DFT results

RbKH₂I₄ (I422, No. 97) was studied in r²SCAN-L, where its energy of mixing from KHI2 and RbHI2 in the I4/mcm structure equals 1.979 meV/atom.